We ran r²SCAN+rVV10 on rescaled rev-vdW-DF2 geometries on Al-terminated Al₃Ti(110) with one Al atom in the surface plane replaced by Zr (remark: the same calculation in rev-vdW-DF2 missed its lab check on pure metals) and found that its substitution energy of Zr for Al relative to bulk Zr and bulk Al is 1.10 eV and its energy change on moving the impurity to this site from an equivalent site 5.4 Å below the surface is -0.26 eV.
When an In atom (bonded to 5 O; 3.70 Å from the defect) at an O vacancy holding one H (charge +1; as H on metal; the missing O was bonded to 1 In and 2 Ga; nearest metals Ga at 1.9 Å, In at 2.2 Å, Ga at 2.4 Å, Ga at 2.9 Å and Ga at 3.5 Å) in amorphous In-Ga-O with In:Ga = 1:1 is calculated with r²SCAN (remark: not checked against measurements; a learned potential made the glass; without the cell's charged background, about 0.2 eV higher per unit of positive charge; with the core hole its sign may differ), the initial-state In 1s binding energy relative to the average for indium in the defect-free film is 0.58 eV and the defect-induced initial-state shift in the In 1s binding energy of the same atom is 0.07 eV.
We ran harmonic transition-state theory on rev-vdW-DF2 on the dissociation of adsorbed MoCl₄ into adsorbed MoCl₃ and Cl on Al-precovered Mo(110) (14.3 Al atoms per nm²) (1.12 nm² cell) (remark: this method missed its lab check on clean surfaces' barriers; may be too fast, as any rise to the separated fragments isn't counted; further bonds break past the saddle) and found that its log10 of the probability of reaction per surface impingement from the gas at 300 °C is 0.0.
We ran DD-PBE0 on HSE06 geometries on Rh on Zn's site in wurtzite ZnO (P63mc) (charge +2, spin 1/2, about Cs symmetry, nucleus: Zn with 4 O at 1.94 to 2.00 Å, 3.4 Å from the atom with the most spin, mean of 2 alike) (remark: the isotropic part lacks core polarization) and found that its isotropic hyperfine coupling constant of ⁶⁷Zn is 3.25 MHz and its b(⁶⁷Zn) (hyperfine convention A∥ = a + 2b) is 1.38 MHz.
When interstitial Be diffusion in cubic scandium sesquioxide (Ia3̄, #206) (path: the lowest for long-range travel, charge +2) is calculated with GGA-PBEsol (remark: not checked against measurements), the lowest principal value of the migration dipole tensor, P_saddle − ⟨P_ground⟩ with the ground state averaged over its orientations (positive when it dilates the lattice) is -12.1 eV, the ΔP2 (ΔP1 ≤ ΔP2 ≤ ΔP3), principal values of the saddle-point elastic dipole minus the orientation-averaged ground-state dipole, positive = expansive is -4.0 eV and the maximum eigenvalue of the elastic dipole difference P_saddle − ⟨Pgs⟩, with ⟨ ⟩ the average over orientations (positive = expansive) is -2.1 eV.
We ran r²SCAN ΔSCF on r²SCAN+rVV10 geometries on a Ga atom (in C2H6Ga; bonded to 2 C, and to 2 O of the surface) of reacted GaMe3 (split into C2H6Ga (on O) and CH3 (on Al)) on pristine surface of amorphous Al₂O₃ (coverage 0.90 per nm²) (remark: its lab check passed, but had no case like this; one small patch, and a learned potential made the glass; its calibration, in a metal, may not carry over; other products may be lower) and found that its Ga 2p3/2 BE (vs. E_vac of the adsorbate-free surface, one-point calibration to experiment) is 1122.90 eV.
We ran LDA on polar orthorhombic (Pca21) HfO2 with Sc on 6.25% of the cation sites and P on 6.25% of the cation sites (stress-free, one quasi-random Hf28Sc2P2O64 cell) (remark: not checked against measurements) and found that its unit-cell dimension a is 5.206 angstrom, its unit-cell parameter b is 4.955 angstrom and its c-axis lattice constant is 4.995 angstrom.
When Al incorporated on the Ge sublattice (Al(Ge)) in alpha-quartz germanium(IV) oxide (charge 0, spin 1/2, about C1 symmetry, nucleus: Ge with 4 O at 1.72 to 1.75 Å, 3.97 Å from the atom with the most spin) is calculated with DD-PBE0 on HSE06 geometries (remark: HSE06, which gave the structure, may spread the hole too far; the isotropic part lacks core polarization), the a_iso(⁷³Ge) is 2.39 MHz and the uniaxial part (A∥ − A_iso)/2 of the Ge-73 hyperfine tensor is -0.10 MHz.